Simulation summary

amorphous InGaZnO4 with 6.9 OH per nm², reaction MoO2Cl2 → MoO2Cl* + Cl* at a full inhibitor layer of aniline (bound by aniline + OH* → C6H6N* + H2O; 4.3 per nm²), 1.16 nm² cell, gas at 10 Pa
functional: transition-state theory on HSE06-D3(BJ)//r2SCAN+rVV10
remark: not checked against measurements; an unconfirmed saddle; one patch of a glass that a learned potential made; the product can fall back, so it assumes a further step that takes 1 s; the slab has a lower form; with estimated vibrations
log10 of the net rate per site in s⁻¹, ignoring competing reactions (250 °C): -6.5
log10 of the net rate per site in s⁻¹, ignoring competing reactions (400 °C): -8.0
log10 of the net rate per site in s⁻¹, ignoring competing reactions (550 °C): -8.9

a 2-atom Cu cluster on α-cristobalite SiO2(101) with 4.9 F per nm², unreacted with the surface
functional: rev-vdW-DF2
remark: the same calculation in r2SCAN+rVV10 missed its lab check
energy of the heaped or upright form less the flat-lying form: -0.06 eV